{"compound": "Cd4 S1 Te3", "space_group": "No. 25", "method": "r²SCAN+rVV10", "formation energy [eV/atom]": -0.56}
{"compound": "Bi2 Ca1 Rh1", "space_group": "No. 63", "method": "DFT-r2SCAN", "ratio of the second-greatest to the greatest of the three principal plasma energies": 0.96, "share of sunlight that a flat surface absorbs [%]": 45, "transmittance of daylight through a film 10 nm thick [%]": 35, "plasmonic quality −ε1/ε2 at 633 nm": 0.20, "reflectance at 633 nm [%]": 52, "contrast of the reflectance between polarisations at 633 nm [points]": 36}
{"compound": "Rh2 Th5", "space_group": "No. 15", "method": "DFT-r2SCAN", "logarithmic mean energy of the phonons that couple in r2SCAN [meV]": 7.9, "London penetration depth without defects in r2SCAN [nm]": 98, "coherence length without defects in r2SCAN [nm]": 45, "spread of the superconducting gap over the Fermi surface in r2SCAN [%]": 17, "product of λ and the phonons' mean square energy in r2SCAN [meV²]": 69}
{"compound": "orthorhombic platinum monogermanide", "method": "r²SCAN+rVV10", "bulk modulus [GPa]": 169}